Relaxed structures from a DFT study of Ca on In's site in InAlP2 (P-4m2)

They can include metastable forms and reference structures, such as a clean host or a free molecule. Learned potentials proposed many of the starting structures, and made any amorphous part.

A periodic cell (Al12CaIn11P24, charge -1), relaxed in r2SCAN with forces of up to 0.12 eV/Å left:
48
Lattice="-4.0164 -8.0328 -5.6938 4.0164 -8.0328 5.6938 -8.0328 4.0164 5.6938" pbc="T T T"
Ca -4.018 -8.03 -5.684
Al -2.006 -10.078 -2.798
Al -6.016 -5.99 -2.813
Al -1.999 -5.978 -2.794
P -1.988 -8.026 -1.555
P -1.987 -12.098 -1.542
P -6.03 -8.026 -1.546
P -6.036 -3.988 -1.52
P -1.985 -3.971 -1.521
In 0.005 -12.096 0.015
In -8.035 -8.023 -0.001
In -4 -8.015 -0.024
In 0.001 -8.034 0.006
In -8.06 -3.999 -0.005
In -4.008 -3.998 0.003
In 0.014 -3.97 0.024
P -0.019 -10.059 1.509
P -3.996 -10.028 1.503
P -4.028 -6.017 1.547
P -0.03 -6.011 1.515
P -8.051 -6.016 1.557
P -8.044 -1.996 1.564
P -4.008 -1.996 1.563
P 0.017 -13.947 1.698
P 0.007 -2.112 1.7
Al -5.996 -10.052 2.796
Al -2.009 -10.046 2.829
Al 1.978 -10.047 2.803
Al -6.039 -6.029 2.841
Al -2.017 -6.026 2.839
Al 1.97 -6.037 2.802
Al -6.025 -1.999 2.844
Al -2.006 -2.037 2.889
P -5.916 -12.054 4.003
P 1.909 -8.044 3.992
P -6.033 -8.05 4.119
P -2.021 -8.04 4.121
P -6.028 -4.017 4.133
P -6.023 0.014 4.131
P -2.033 -4.045 4.17
In 0.022 -8.05 5.642
In -4.024 -8.043 5.673
In -4.034 -4.032 5.711
In 0.011 -4.034 5.683
P 0.041 -6.054 7.212
P -4.018 -6.049 7.234
P -4.025 -2.001 7.229
Al -1.966 -6.026 8.491

A periodic cell (Al12CaIn11P24, charge +1, atomic moments summing to 1 μB), relaxed in r2SCAN:
48
Lattice="-4.0164 -8.0328 -5.6938 4.0164 -8.0328 5.6938 -8.0328 4.0164 5.6938" pbc="T T T"
Al -6.054 -5.989 -2.777
P -1.982 -12.088 -1.542
P -6.01 -8.027 -1.541
P -1.989 -8.038 -1.542
P -6.062 -3.987 -1.502
P -2.002 -3.984 -1.508
In -3.996 -12.052 -0.002
In -8.027 -8.018 -0.011
In -3.998 -8.026 -0.002
In -8.12 -4.008 0
In -4.032 -4.008 0.013
P -0.008 -10.073 1.525
P -3.988 -10.04 1.525
P -8.025 -6.021 1.546
P -4.001 -6.021 1.543
P -0.001 -6.017 1.52
P -8.03 -2.001 1.553
P -3.999 -2.01 1.569
P 0.02 -2.158 1.723
P 0.02 -13.859 1.756
Al -5.989 -10.071 2.817
Al -2.007 -10.065 2.84
Al -6.012 -6.023 2.826
Al -1.997 -6.012 2.837
Al -6.024 -2.008 2.841
Al -9.982 -6.045 2.89
Al -9.975 -1.984 2.913
Al -2.021 -2.03 2.91
P 1.737 -8.041 3.87
P -6.056 -12.053 4.082
P -5.99 -8.047 4.095
P -2.006 -8.038 4.105
P -6.007 -4.022 4.122
P -6.001 0.009 4.112
P -2.004 -4.046 4.17
In -7.982 -8.072 5.635
In -4.007 -8.048 5.677
In -0.038 -8.043 5.714
Ca 3.794 -8.002 5.737
In -8.005 -4.028 5.671
In -4.025 -4.027 5.694
In -7.99 0.041 5.662
P -3.993 -6.043 7.216
P 0.032 -6.027 7.233
P -3.981 -2.002 7.204
Al -5.993 -1.954 8.445
Al -6.009 -6.102 8.457
Al -1.985 -6.009 8.519

A periodic cell (Al12CaIn11P24, atomic moments summing to 0.5 μB), relaxed in r2SCAN with forces of up to 0.11 eV/Å left:
48
Lattice="-4.0164 -8.0328 -5.6938 4.0164 -8.0328 5.6938 -8.0328 4.0164 5.6938" pbc="T T T"
Al -6.043 -5.991 -2.812
Al -1.984 -5.977 -2.805
P -1.994 -8.014 -1.553
P -1.993 -12.096 -1.541
P -6.03 -8.019 -1.545
P -6.037 -3.986 -1.527
P -2.008 -3.961 -1.537
In -8.036 -8.022 0.003
In -4.005 -8.021 -0.016
In -8.068 -3.989 -0.017
In -4.02 -4.002 0.002
Ca -0.007 -0.083 0.08
P -0.016 -10.052 1.514
P -4.002 -10.032 1.509
P -8.035 -6.007 1.543
P -4.023 -6.016 1.538
P -0.016 -6.005 1.528
P -4.017 -1.988 1.544
P -8.042 -1.99 1.553
P 0.006 -13.927 1.699
P 0.006 -2.26 1.792
Al -6.003 -10.05 2.804
Al -2.014 -10.047 2.823
Al -6.029 -6.02 2.836
Al -2.021 -6.024 2.834
Al -6.029 -1.998 2.833
Al -9.975 -6.046 2.919
Al -2.066 -2.027 2.916
P -5.958 -12.047 4.03
P 1.937 -8.031 4.019
P -6.022 -8.04 4.108
P -2.02 -8.039 4.112
P -6.021 -4.009 4.123
P -6.006 0.019 4.113
P -2.025 -4.05 4.173
In 0.014 -8.037 5.631
In -8.016 0.009 5.642
In -8.014 -8.069 5.676
In -4.02 -8.034 5.67
In -8.019 -4.015 5.684
In -4.039 -4.024 5.71
In 0.011 -4.031 5.694
P 0.029 -6.052 7.214
P -4.017 -6.042 7.227
P -4.017 -1.996 7.224
Al -6.047 -6.008 8.491
Al -1.978 -6.009 8.492
Al -6.035 -2.016 8.497

A periodic cell (Al24CaIn23P48, charge -1), relaxed in r2SCAN:
96
Lattice="0 8.0328 11.3876 8.0328 -12.0491 0 8.0328 12.0491 0" pbc="T T T"
In 8.039 -8.03 0.026
In 4.011 -4.009 0.005
In 8.039 -4.007 0.015
In 12.063 -4.009 0.003
In 8.038 8.033 0.033
Ca 8.033 12.048 0.017
P 8.037 1.994 1.542
P 4.022 6.02 1.544
P 12.052 6.019 1.544
P 8.038 -6.004 1.562
P 4.007 -2.001 1.555
P 8.035 -1.998 1.561
P 12.063 -2.001 1.553
P 4.01 1.999 1.552
P 12.065 2 1.551
P 8.037 5.996 1.551
P 8.04 -9.921 1.67
P 8.034 9.923 1.68
Al 6.016 -2.007 2.847
Al 10.053 -2.007 2.847
Al 6.026 2.001 2.833
Al 10.047 2 2.831
Al 6.027 6.015 2.849
Al 10.044 6.014 2.848
Al 6.023 -6.02 2.854
Al 10.051 -6.019 2.854
Al 2.005 2.048 2.877
Al 14.071 2.047 2.872
Al 6.031 10.002 2.884
Al 10.036 10.004 2.885
P 6.027 -4.012 4.148
P 10.048 -4.011 4.148
P 2.009 0.007 4.135
P 6.028 0.003 4.139
P 10.048 0.004 4.137
P 14.067 0.007 4.13
P 6.04 4 4.132
P 10.037 3.999 4.132
P 2.045 4.042 4.177
P 14.037 4.04 4.176
P 6.001 7.998 4.178
P 10.071 7.999 4.176
In 8.038 -4.018 5.699
In 4.004 0.013 5.678
In 8.038 -0.001 5.687
In 12.073 0.013 5.674
In 0.007 4.019 5.69
In 4.053 4.016 5.701
In 8.039 4.012 5.695
In 12.025 4.014 5.697
In 4.007 8.015 5.725
In 8.036 8.026 5.692
In 12.065 8.015 5.721
In 8.036 12.05 5.689
P 8.035 -6.034 7.241
P 8.035 -2 7.235
P 4.027 2.005 7.248
P 8.037 2.006 7.247
P 12.048 2.005 7.245
P 4.042 5.995 7.246
P 8.036 6.018 7.25
P 12.028 5.996 7.24
P 8.034 10.04 7.241
P 4.037 10.067 7.213
P 12.034 10.063 7.212
P 8.036 14.054 7.245
Al 5.998 -2.014 8.509
Al 10.07 -2.012 8.508
Al 10.043 2.002 8.549
Al 2.033 6.026 8.52
Al 10.039 6.024 8.55
Al 14.035 6.023 8.518
Al 6.024 10.039 8.536
Al 10.043 10.037 8.534
Al 6.026 14.063 8.545
Al 10.044 14.063 8.543
Al 6.029 2.002 8.552
Al 6.031 6.024 8.552
P 2.104 8.036 9.71
P 13.967 8.031 9.709
P 6.038 -0.011 9.835
P 10.038 -0.008 9.834
P 2.004 4.019 9.839
P 6.033 4.013 9.848
P 10.043 4.013 9.845
P 14.072 4.019 9.841
P 6.036 8.034 9.839
P 10.035 8.034 9.838
P 6.029 12.048 9.834
P 10.047 12.047 9.831
In 3.998 8.032 11.359
In 8.035 8.028 11.38
In 12.072 8.033 11.358
In 4.013 12.039 11.386
In 8.038 12.036 11.384
In 12.06 12.038 11.385

A periodic cell (Al24CaIn23P48, atomic moments summing to 0.5 μB), relaxed in r2SCAN:
96
Lattice="0 8.0328 11.3876 8.0328 -12.0491 0 8.0328 12.0491 0" pbc="T T T"
In 8.041 -8.043 0.008
In 4.017 -4.012 0.007
In 8.039 -4.015 0.008
In 12.056 -4.01 0.006
Ca 8.032 11.964 0.092
P 8.036 1.996 1.544
P 4.022 6.02 1.543
P 12.054 6.019 1.544
P 8.04 -6.019 1.56
P 4.016 -1.999 1.553
P 8.036 -2.001 1.558
P 12.059 -1.999 1.553
P 4.012 1.998 1.551
P 12.064 2.001 1.551
P 8.035 5.993 1.553
P 8.039 -9.927 1.674
P 8.037 9.803 1.755
Al 6.023 -6.022 2.849
Al 6.023 -2.004 2.847
Al 10.049 -2.005 2.846
Al 6.024 2.004 2.832
Al 10.047 2.003 2.829
Al 6.019 6.018 2.848
Al 10.051 6.017 2.844
Al 10.052 -6.021 2.852
Al 2.015 2.047 2.878
Al 14.06 2.046 2.874
Al 5.993 10.008 2.908
Al 10.08 10.012 2.907
P 6.029 -4.012 4.144
P 10.048 -4.011 4.144
P 2.017 0.009 4.141
P 6.029 0.006 4.139
P 10.046 0.006 4.136
P 14.064 0.008 4.138
P 6.037 4.004 4.134
P 10.036 4.004 4.131
P 2.04 4.043 4.176
P 14.038 4.041 4.175
P 5.999 7.994 4.188
P 10.073 7.994 4.185
In 8.038 -4.018 5.695
In 4.017 0.008 5.687
In 8.039 -0.003 5.686
In 12.06 0.01 5.68
In 0.006 4.022 5.689
In 4.048 4.018 5.701
In 8.037 4.014 5.691
In 12.025 4.016 5.694
In 3.996 8.016 5.731
In 8.037 8.027 5.698
In 12.077 8.018 5.725
In 8.039 12.049 5.689
P 8.034 -6.03 7.243
P 8.036 -2.003 7.235
P 4.031 2.006 7.248
P 8.037 2.006 7.244
P 12.046 2.005 7.244
P 12.029 5.996 7.243
P 8.034 10.041 7.241
P 4.031 10.063 7.224
P 12.045 10.056 7.225
P 8.037 14.057 7.243
P 4.04 5.997 7.252
P 8.036 6.017 7.25
Al 6.011 -2.017 8.52
Al 10.061 -2.014 8.517
Al 10.042 2.005 8.545
Al 2.03 6.038 8.522
Al 14.037 6.036 8.52
Al 6.024 10.04 8.536
Al 10.045 10.038 8.531
Al 6.025 14.061 8.537
Al 10.048 14.061 8.536
Al 6.033 2.003 8.551
Al 6.032 6.024 8.553
Al 10.037 6.027 8.55
P 2.072 8.037 9.739
P 13.998 8.033 9.738
P 6.037 -0.009 9.836
P 10.042 -0.006 9.832
P 2.015 4.023 9.832
P 6.032 4.014 9.848
P 10.044 4.014 9.843
P 14.06 4.021 9.835
P 6.035 8.036 9.837
P 10.038 8.037 9.838
P 10.052 12.048 9.828
P 6.025 12.051 9.833
In 3.998 8.037 11.352
In 8.035 8.028 11.375
In 12.072 8.038 11.353
In 4.013 12.039 11.385
In 8.04 12.03 11.369
In 12.061 12.039 11.384
In 8.038 16.036 11.372

A periodic cell (Al12CaIn11P24, net moment 1 μB), relaxed in HSE06:
48
Lattice="-4.0164 -8.0328 -5.6938 4.0164 -8.0328 5.6938 -8.0328 4.0164 5.6938" pbc="T T T"
Al -6.036 -5.981 -2.821
Al -1.991 -5.972 -2.818
P -1.994 -8.008 -1.56
P -1.996 -12.1 -1.533
P -6.021 -8.009 -1.545
P -6.035 -3.982 -1.52
P -2.01 -3.957 -1.541
In -4.007 -12.06 0.009
In -8.03 -8.026 0.001
In -3.999 -8.017 -0.016
In -8.07 -3.984 -0.025
In -4.017 -4.003 -0.001
Ca -0.008 -0.103 0.074
P -0.018 -10.056 1.502
P -4.002 -10.021 1.506
P -8.032 -6.004 1.53
P -4.025 -6.014 1.534
P -0.015 -5.984 1.525
P -8.043 -1.989 1.545
P -4.022 -1.989 1.534
P 0.006 -13.971 1.675
P 0.005 -2.275 1.806
Al -6.001 -10.057 2.813
Al -2.013 -10.041 2.827
Al -6.029 -6.022 2.84
Al -2.025 -6.026 2.837
Al -6.03 -1.996 2.834
Al -9.961 -6.049 2.926
Al -2.082 -2.022 2.924
P -5.979 -12.049 4.05
P 1.959 -8.032 4.031
P -6.031 -8.043 4.116
P -2.029 -8.036 4.128
P -6.026 -4.007 4.131
P -6 0.026 4.116
P -2.023 -4.047 4.176
In 0.021 -8.04 5.624
In -8.018 0.013 5.624
In -8.017 -8.083 5.685
In -4.031 -8.026 5.675
In -8.025 -4.009 5.688
In -4.039 -4.028 5.709
P 0.033 -6.061 7.2
P -4.013 -6.036 7.234
P -4.012 -2.004 7.221
Al -6.05 -6.001 8.49
Al -1.969 -5.998 8.493
Al -6.029 -2.021 8.501

A periodic cell (Al12CaIn11P24, charge -1), relaxed in HSE06:
48
Lattice="-4.0164 -8.0328 -5.6938 4.0164 -8.0328 5.6938 -8.0328 4.0164 5.6938" pbc="T T T"
Ca -4.017 -8.03 -5.684
Al -2.007 -10.082 -2.804
Al -6.015 -5.985 -2.818
Al -2.001 -5.976 -2.801
P -6.027 -8.023 -1.55
P -1.988 -8.027 -1.563
P -1.985 -12.101 -1.537
P -6.033 -3.987 -1.508
P -1.976 -3.969 -1.52
In 0.001 -12.106 0.019
In -8.032 -8.027 -0.003
In -3.997 -8.011 -0.031
In -0.006 -8.033 0.008
In -8.065 -3.997 -0.007
In -3.999 -4 0
In 0.012 -3.959 0.028
P -0.02 -10.065 1.501
P -3.996 -10.019 1.496
P -8.048 -6.016 1.547
P -4.026 -6.019 1.541
P -0.03 -6.003 1.504
P -8.042 -1.996 1.558
P -4.008 -1.996 1.553
P 0.015 -13.97 1.686
P 0.006 -2.089 1.69
Al -5.994 -10.056 2.801
Al -2.009 -10.046 2.832
Al 1.975 -10.041 2.806
Al -6.037 -6.029 2.842
Al -2.015 -6.027 2.842
Al 1.969 -6.041 2.804
Al -6.023 -1.998 2.846
Al -2.005 -2.04 2.886
P -5.936 -12.053 4.019
P 1.933 -8.043 4.006
P -6.042 -8.052 4.124
P -2.031 -8.041 4.134
P -6.035 -4.016 4.14
P -6.026 0.016 4.14
P -2.034 -4.046 4.18
In 0.027 -8.055 5.633
In -4.035 -8.037 5.677
In -4.038 -4.036 5.713
In 0.012 -4.033 5.687
P 0.041 -6.066 7.201
P -4.016 -6.046 7.242
P -4.024 -2.007 7.229
Al -1.961 -6.022 8.498

A periodic cell (Al12CaIn11P24, net moment 1 μB), relaxed in HSE06:
48
Lattice="-4.0164 -8.0328 -5.6938 4.0164 -8.0328 5.6938 -8.0328 4.0164 5.6938" pbc="T T T"
Al -2.017 -10.085 -2.84
Al -6.119 -6.012 -2.77
P -2.025 -12.113 -1.576
P -1.994 -8.057 -1.554
P -6.029 -8.05 -1.551
P -6.03 -3.997 -1.509
P -1.977 -3.974 -1.505
In -4.008 -8.018 -0.025
In -8.071 -4.023 -0.004
In -4.001 -4.008 0.016
Ca 0.001 -15.861 0.052
P -0.009 -10.09 1.53
P -3.996 -10.037 1.488
P -8.046 -6.036 1.542
P -4.024 -6.03 1.538
P -0.028 -6.019 1.505
P -8.024 -2.009 1.544
P -4.009 -2.006 1.556
P 0.003 -2.014 1.631
P 0.01 -13.716 1.847
Al -5.993 -10.078 2.785
Al -2.026 -10.062 2.829
Al -6.035 -6.035 2.828
Al -2.014 -6.042 2.834
Al -1.996 -2.051 2.863
Al -9.939 -1.981 2.949
Al -6.016 -2.013 2.851
P -5.951 -12.06 4.034
P 1.945 -8.059 4.029
P -6.008 -8.067 4.101
P -2.025 -8.056 4.12
P -6.026 -4.034 4.134
P -6.026 0.002 4.132
P -2.026 -4.054 4.154
In 0.014 -8.076 5.633
In -8.036 -8.024 5.589
In -4.019 -8.041 5.679
In -8.024 -4.03 5.69
In -4.026 -4.038 5.697
In -0.004 -4.04 5.68
In -4.025 -0.012 5.688
In -8 0.062 5.728
P 0.012 -6.072 7.191
P -4.013 -6.048 7.226
P -4.021 -2.02 7.223
Al -6.021 -6.038 8.51
Al -1.983 -6.032 8.506
Al -6.06 -2.059 8.482

A periodic cell (Al12CaIn11P24, charge +1, net moment 2 μB), relaxed in HSE06:
48
Lattice="-4.0164 -8.0328 -5.6938 4.0164 -8.0328 5.6938 -8.0328 4.0164 5.6938" pbc="T T T"
Al -6.059 -5.989 -2.767
P -1.991 -8.038 -1.55
P -1.985 -12.08 -1.535
P -6.006 -8.032 -1.543
P -6.058 -3.986 -1.488
P -1.994 -3.989 -1.503
In -4.001 -12.053 0.003
In -8.022 -8.019 -0.01
In -3.994 -8.021 -0.007
In -8.124 -4.009 -0.007
In -4.024 -4.016 0.014
P -0.008 -10.076 1.528
P -3.989 -10.032 1.513
P -8.022 -6.018 1.538
P -4.002 -6.025 1.544
P 0 -6.022 1.522
P -8.025 -2.005 1.543
P -4 -2.016 1.56
P 0.016 -13.864 1.748
P 0.016 -2.128 1.7
Al -5.983 -10.08 2.821
Al -2.015 -10.068 2.844
Al -6.013 -6.025 2.831
Al -2.001 -6.013 2.844
Al -6.022 -2.006 2.845
Al -9.984 -6.044 2.878
Al -9.97 -1.984 2.907
Al -2.02 -2.036 2.906
P 1.721 -8.041 3.856
P -6.073 -12.051 4.098
P -5.987 -8.053 4.1
P -2.004 -8.042 4.114
P -6.013 -4.02 4.13
P -6 0.012 4.122
P -2.01 -4.045 4.18
In -7.982 -8.07 5.627
In -4.008 -8.045 5.682
In -0.041 -8.046 5.723
Ca 3.791 -7.993 5.713
In -8.012 -4.029 5.669
In -4.027 -4.03 5.696
In -7.988 0.043 5.668
P -3.982 -6.04 7.22
P 0.035 -6.033 7.228
P -3.975 -2.005 7.204
Al -5.989 -1.941 8.443
Al -6.002 -6.114 8.453
Al -1.976 -6.002 8.531

A periodic cell (Al12CaIn11P24, net moment 1 μB), relaxed in DD-RSH-CAM with forces of up to 0.12 eV/Å left:
48
Lattice="-4.0164 -8.0328 -5.6938 4.0164 -8.0328 5.6938 -8.0328 4.0164 5.6938" pbc="T T T"
Al -6.038 -5.983 -2.82
Al -1.99 -5.973 -2.817
P -6.021 -8.01 -1.551
P -1.993 -8.008 -1.566
P -1.997 -12.1 -1.54
P -6.035 -3.983 -1.526
P -2.01 -3.957 -1.547
In -4.007 -12.059 0.008
In -8.03 -8.025 0.001
In -3.998 -8.017 -0.017
In -8.072 -3.984 -0.026
In -4.017 -4.003 -0.001
Ca -0.008 -0.102 0.079
P -0.017 -10.06 1.507
P -4.004 -10.021 1.513
P -8.032 -6.003 1.535
P -4.025 -6.015 1.54
P -0.014 -5.984 1.53
P -8.043 -1.99 1.549
P -4.022 -1.989 1.54
P 0.005 -13.973 1.68
P 0.005 -2.267 1.806
Al -6.002 -10.058 2.814
Al -2.013 -10.042 2.827
Al -6.03 -6.022 2.84
Al -2.024 -6.025 2.837
Al -6.031 -1.996 2.834
Al -9.963 -6.048 2.924
Al -2.081 -2.022 2.922
P -5.989 -12.049 4.049
P 1.969 -8.032 4.032
P -6.03 -8.044 4.109
P -2.028 -8.036 4.121
P -6.026 -4.007 4.125
P -5.999 0.026 4.109
P -2.024 -4.047 4.17
In 0.024 -8.041 5.622
In -8.018 0.016 5.624
In -8.017 -8.085 5.682
In -4.03 -8.026 5.674
In -8.025 -4.01 5.688
In -4.039 -4.029 5.709
P 0.032 -6.062 7.205
P -4.013 -6.036 7.241
P -4.012 -2.004 7.227
Al -6.049 -6 8.491
Al -1.969 -5.997 8.495
Al -6.029 -2.022 8.502

A periodic cell (Al12CaIn11P24, charge -1), relaxed in DD-RSH-CAM with forces of up to 0.12 eV/Å left:
48
Lattice="-4.0164 -8.0328 -5.6938 4.0164 -8.0328 5.6938 -8.0328 4.0164 5.6938" pbc="T T T"
Ca -4.016 -8.03 -5.685
Al -2.008 -10.082 -2.804
Al -6.015 -5.985 -2.818
Al -2.002 -5.976 -2.801
P -6.027 -8.023 -1.557
P -1.987 -8.027 -1.57
P -1.985 -12.101 -1.543
P -6.034 -3.987 -1.513
P -1.975 -3.969 -1.526
In 0.001 -12.109 0.019
In -8.032 -8.028 -0.003
In -3.996 -8.011 -0.032
In -0.006 -8.033 0.009
In -8.067 -3.997 -0.007
In -3.999 -4 0
In 0.012 -3.956 0.028
P -0.02 -10.066 1.506
P -3.996 -10.019 1.502
P -4.026 -6.019 1.547
P -0.029 -6.002 1.51
P -8.049 -6.016 1.553
P -8.043 -1.995 1.564
P -4.008 -1.996 1.558
P 0.015 -13.978 1.687
P 0.006 -2.08 1.691
Al -5.995 -10.057 2.802
Al -2.009 -10.046 2.832
Al 1.976 -10.041 2.808
Al -6.038 -6.029 2.843
Al -2.014 -6.027 2.842
Al 1.969 -6.042 2.805
Al -6.023 -1.997 2.846
Al -2.004 -2.039 2.886
P -5.944 -12.053 4.018
P 1.943 -8.043 4.005
P -6.042 -8.052 4.118
P -2.03 -8.041 4.128
P -6.035 -4.016 4.134
P -6.026 0.017 4.134
P -2.034 -4.045 4.174
In 0.03 -8.055 5.632
In -4.034 -8.037 5.677
In -4.038 -4.036 5.713
In 0.012 -4.033 5.687
P 0.041 -6.067 7.207
P -4.016 -6.046 7.249
P -4.024 -2.008 7.235
Al -1.962 -6.021 8.499

A periodic cell (Al12CaIn11P24, net moment 1 μB), relaxed in DD-RSH-CAM:
48
Lattice="-4.0164 -8.0328 -5.6938 4.0164 -8.0328 5.6938 -8.0328 4.0164 5.6938" pbc="T T T"
Al -2.008 -10.085 -2.832
Al -6.11 -6.009 -2.773
P -2.021 -12.112 -1.576
P -1.994 -8.052 -1.563
P -6.029 -8.046 -1.554
P -6.036 -3.993 -1.517
P -1.985 -3.971 -1.514
In -4.006 -8.018 -0.025
In -8.078 -4.021 -0.009
In -4.008 -4.011 0.015
Ca 0 -15.889 0.072
P -0.009 -10.082 1.533
P -4 -10.037 1.496
P -8.045 -6.032 1.549
P -4.022 -6.031 1.545
P -0.024 -6.012 1.513
P -8.029 -2.009 1.549
P -4.009 -2.003 1.556
P 0.002 -2.046 1.654
P 0.009 -13.739 1.832
Al -5.996 -10.079 2.789
Al -2.026 -10.058 2.826
Al -6.033 -6.034 2.828
Al -2.013 -6.04 2.835
Al -6.018 -2.014 2.843
Al -9.949 -1.977 2.942
Al -2.007 -2.048 2.869
P -5.968 -12.062 4.035
P 1.961 -8.056 4.03
P -6.006 -8.065 4.094
P -2.02 -8.054 4.115
P -6.026 -4.031 4.126
P -6.022 0.001 4.121
P -2.026 -4.052 4.15
In 0.022 -8.069 5.63
In -8.03 -8.026 5.599
In -4.016 -8.042 5.677
In -8.024 -4.025 5.689
In -4.028 -4.039 5.697
In -0.002 -4.039 5.682
In -4.026 -0.009 5.69
In -8.003 0.059 5.711
P 0.016 -6.068 7.201
P -4.011 -6.05 7.231
P -4.02 -2.019 7.226
Al -6.022 -6.033 8.507
Al -1.983 -6.031 8.505
Al -6.054 -2.056 8.485

A periodic cell (Al12CaIn11P24, charge +1, net moment 2 μB), relaxed in DD-RSH-CAM with forces of up to 0.11 eV/Å left:
48
Lattice="-4.0164 -8.0328 -5.6938 4.0164 -8.0328 5.6938 -8.0328 4.0164 5.6938" pbc="T T T"
Al -6.059 -5.989 -2.768
P -1.991 -8.037 -1.556
P -1.986 -12.08 -1.542
P -6.005 -8.031 -1.548
P -6.06 -3.987 -1.494
P -1.995 -3.99 -1.51
In -4 -12.053 0.003
In -8.022 -8.019 -0.01
In -3.993 -8.021 -0.006
In -8.128 -4.009 -0.008
In -4.025 -4.017 0.013
P -0.007 -10.077 1.534
P -3.989 -10.032 1.52
P -8.021 -6.018 1.542
P 0.001 -6.019 1.528
P -8.025 -2.006 1.548
P -4.002 -6.025 1.551
P -4 -2.017 1.566
P 0.016 -2.125 1.705
P 0.016 -13.871 1.75
Al -5.983 -10.081 2.823
Al -2.014 -10.069 2.844
Al -6.014 -6.025 2.831
Al -2 -6.012 2.844
Al -6.022 -2.005 2.845
Al -9.983 -6.043 2.878
Al -9.97 -1.985 2.906
Al -2.021 -2.034 2.906
P 1.729 -8.041 3.855
P -6.085 -12.051 4.098
P -5.986 -8.054 4.093
P -2.003 -8.041 4.107
P -6.013 -4.02 4.123
P -5.999 0.013 4.115
P -2.009 -4.044 4.174
In -7.982 -8.071 5.627
In -4.007 -8.044 5.681
In -0.038 -8.046 5.723
Ca 3.786 -7.994 5.716
In -8.011 -4.029 5.67
In -4.028 -4.03 5.696
In -7.988 0.044 5.665
P -3.981 -6.04 7.226
P 0.035 -6.033 7.234
P -3.974 -2.006 7.21
Al -5.988 -1.943 8.444
Al -6 -6.113 8.455
Al -1.976 -6 8.532
